Calculated properties

We ran rev-vdW-DF2 on an ordered monolayer of the thiol C18H38S (R-SH → RS* + ½ H2, R = octadecyl) on bare WC(0001), ending in W (3.9 molecules per nm², 2 per cell) (remark: this kind of calculation missed its lab check; such tilts were far too large) and found that its mean tilt angle θ of the tails relative to the surface normal is 48 °.
We ran PW6B95-D3(BJ)//ωB97X-D3(BJ) on the gas-phase protolysis Rh(EtCp)(CO)2 + CH3CH2OH → Rh(CH3CH2O)(CO)2 + EtCpH (EtCpH: 1-ethylcyclopentadiene) (remark: the same calculation in ωB97M-V missed its lab check on transition metals' reaction enthalpies) and found that its heat of reaction ΔH at 298 K is 152.4 kJ/mol.
When the Mg–vacancy pair moving on the Y sublattice in cubic yttria (path: the lowest for long-range travel, charge -4) is calculated with DFT-PBEsol (remark: the pair may not be bound; not checked against measurements), the migration barrier is 2.31 eV.
We ran r²SCAN+rVV10 on Bi_4 cluster on monolayer MoSe2 (lowest form found, unreacted with the surface) (remark: this method missed its lab check) and found that its Eb/n relative to isolated adatoms (positive = attractive) is 1.81 eV, its adatom detachment energy (one atom, final state an isolated adatom) is 3.08 eV, its Eb/n relative to isolated gas-phase atoms (positive = bound) is 2.14 eV and its dissociation energy into adsorbed 2-atom and 2-atom clusters is 3.22 eV.
When the TiN/o-ZrO2/TiN stack in short circuit ((001)-oriented Pca2_1 film, Ti-terminated (111) electrodes) (8 cation planes thick, rock-salt TiN strained to fit the film, abrupt single-domain model, polarization counted from cubic fluorite, with 1/2 O removed for each outermost cation at its top interface, polarized away from the top interface) is calculated with TASK on r²SCAN+rVV10 geometries (remark: not checked against measurements; a band edge is near the Fermi level in r2SCAN+rVV10, so carriers may spill into the film in the reference capacitor; electrons in the film probably pin an interface's barrier in the reference capacitor), the change in electron barrier height at the top interface relative to the stoichiometric interface is 0.01 eV.
We ran rev-vdW-DF2//r²SCAN+rVV10 on the reaction CH4(g) → CH3* + H* (dissociative adsorption; CH3 goes to the In rest atom and H to the In adatom) at an adatom and the nearest rest atom (bare In and bare In) on clean (2×2)-reconstructed InN(0001) with indium adatoms (1.30 nm² cell) (remark: r2SCAN+rVV10 missed its lab check on barriers; its electronic state is in doubt; the path was followed in a higher electronic state; the surface has already gained unpaired spins) and found that its Ea (relative to the adsorbed state) is 1.70 eV and its ΔE‡_overall, largest rise from any state to a subsequent one is 1.70 eV.
We ran HSE06-D3(BJ)//r²SCAN+rVV10 with a CCSD(T) cluster correction on the etch step (*Ge)(*Si)GeF2 + HF(g) → (*Ge)GeF3 + *SiH (HF breaking the Ge-Si back bond; once the site has reacted with 1 F2) on F/Si0.5Ge0.5(100)-(2×1) at a coverage of one F on each dimer atom (at the Ge that starts bonded to F at 1.72, F at 1.78, Si at 2.40 and Ge at 2.43 Å, whose 2.40 Å bond breaks, 1.22 nm² cell) (remark: r2SCAN+rVV10 missed its lab check on barriers; one random arrangement of the alloy) and found that its forward barrier from the adsorbed state is 2.36 eV, its barrier height relative to the separated reactants is 1.92 eV and its reverse activation barrier is 2.06 eV.
When an F atom (bonded to C, and to W of the surface) of intact adsorbed hexafluoroacetylacetone (enol) on bare W(110) (coverage 0.88 per nm²) is calculated with RPBE ΔSCF on r²SCAN+rVV10 geometries (remark: not checked against measurements), the core-level F 1s binding-energy shift (relative to F bonded to C in gaseous Hhfac, a mean over 3 such atoms, after adding the adsorbate-free surface's work function) is -2.45 eV.
When the reaction N-H* + LaCp3 → N-La(C5H5)2* + CpH (first ligand exchange) on NH2/NH-terminated β-Si3N4(0001) (6.0 and 6.0 nm⁻², respectively) (1.50 nm² cell) is calculated with r²SCAN+rVV10, the E_HOMO − E_vac of the slab before the reaction step is -4.24 eV, the pre-reaction slab LUMO (vs. vacuum) is -0.54 eV, the vacuum-referenced highest occupied level of the reacted slab once any volatile product has desorbed is -5.07 eV and the energy of the slab's lowest unoccupied state relative to the vacuum level after reaction and removal of any gas-phase product is -1.46 eV.
When the Y_Hf–V_O complex in zircon-type hafnium silicate (charge +1) is calculated with DFT-r2SCAN (remark: such values missed their lab check), the O 1s binding energy shift relative to defect-free bulk in the initial-state approximation (single atom 4.9 Å from the defect centre) is 0.53 eV, the O 1s binding energy shift relative to defect-free bulk in the initial-state approximation (single atom 5.2 Å from the defect centre) is 1.41 eV and the Si 2p binding energy shift relative to defect-free bulk in the initial-state approximation (single atom 6.3 Å from the defect centre) is 0.60 eV.
When an m-Hf0.5Zr0.5O2 (001) slab in vacuum (P21/c, 6 cation layers) (Hf and Zr in alternate planes, 2×1 cell, bare, doped with 2 La for Hf and 1 O vacancy per 53 Å² cell, dopants in the second cation layer at the face with the lower vacuum level before doping) is calculated with PBEsol on r²SCAN+rVV10 geometries (remark: the same calculation in r2SCAN+rVV10 missed its lab check; the doped film is only metastable), the dopant segregation energy (mid-film reference, negative when segregation is favored) is 0.066 eV per La.
We ran DFT-r2SCAN on cleavage along a (001) plane doped with Co at Mo sites in tetragonal molybdenum disilicide (MoSi2) (I4/mmm) (C11b structure, 2.44 Co per nm² or 1 per 4 primitive cells of the plane, neutral cell, cut between atomic planes 1.33 Å apart, with Si outermost on both sides) and found that its largest local moment μ_max for a cleavage gap opened by 0.25 Å without relaxation is 1.17 μ_B, its largest local moment μ_max for a cleavage gap opened by 0.45 Å without relaxation is 1.23 μ_B, its largest local moment μ_max for a cleavage gap opened by 0.55 Å without relaxation is 1.26 μ_B, its largest local moment μ_max for a cleavage gap opened by 0.65 Å without relaxation is 1.29 μ_B, its largest local moment μ_max for a cleavage gap opened by 0.9 Å without relaxation is 1.37 μ_B and its largest local moment μ_max for a cleavage gap opened by 1.4 Å without relaxation is 1.32 μ_B.
When Si–Ge bond cleavage in SiH2(GeH3)-GeH3 (a cluster model of SiGe) by OH⁻ in aqueous solution (1 further explicit water, etchant at 1 mol/L, associative path) is calculated with r²SCAN-D4/SMD//B3LYP-D4 (remark: this method missed its lab check; with so few waters the separated reactants lie too high, so the etchant seems too reactive), the Gibbs free energy of association of the separated reactants into the reactant complex at 25 °C is 24.7 kJ/mol, the Gibbs free energy change at 25 °C from the separated reactants to transition state 1 (Si-O bond-forming step) is 37.9 kJ/mol, the ΔG for forming the first intermediate, an adduct, from the separate reactants at 25 °C is -6.8 kJ/mol, the Gibbs energy of the Si–Ge cleavage transition state (TS2) at 25 °C measured from the reactants at infinite separation is 12.0 kJ/mol, the Gibbs free energy change at 25 °C from the separated reactants to the second intermediate, with the bond broken and a new group bonded to the central atom is -16.6 kJ/mol and the relative Gibbs energy of the third transition state (hydrogen transfer, 25 °C, separated reactants = 0) is -14.2 kJ/mol.
When the Hf_Zr–Nb_Zr complex in baddeleyite (zirconium dioxide) (charge -1, spin 1, about C1 symmetry, nucleus: O with 3 Zr at 2.15 to 2.23 Å and 1 Nb at 2.28 Å, 2.28 Å from the atom with the most spin) is calculated with PBEsol on HSE06 geometries, the ¹⁷O A_iso is 0.97 MHz, the anisotropic ¹⁷O hyperfine coupling constant b (A∥ = a + 2b) is 1.57 MHz, the e²qQ/h for ¹⁷O is 0.58 MHz and the ∫(ρ↑ − ρ↓) dV over the atom's Voronoi cell is 0.049 electrons.
We ran rev-vdW-DF2//r²SCAN+rVV10 on the reaction O-H* + Mn(iPr-amd)2 → O-Mn(iPr-amd)* + HiPr-amd (first ligand exchange; iPr-amd = N,N'-diisopropylacetamidinato) on α-cristobalite SiO2(101) with 4.9 single Si-OH groups per nm² (1.63 nm² cell) (remark: not checked against measurements; a second program differs on some of this step's energies) and found that its reaction energy after desorption of the gaseous product, relative to the separated reactants is -0.66 eV, its reaction energy to the adsorbed product state, referenced to the separated reactants, before desorption is -1.42 eV and its energy of desorption of the gaseous product is 0.76 eV.
We ran r²SCAN+rVV10 on the band of the symmetric Ru-Al stretch of Al bonded to eight Al and Ru (mixed with the motion of the slab's own bonds; one mode per cell) at the reacting site after the step RuCp2 → Ru(C5H5)* + C5H5* on bare Al(111) (1.1 nm² cell) (remark: not checked against measurements; the product may have lower forms; less sure, as it couples to atoms that were held) and found that its IR intensity per cell with the field normal to the surface is 0.1 km/mol.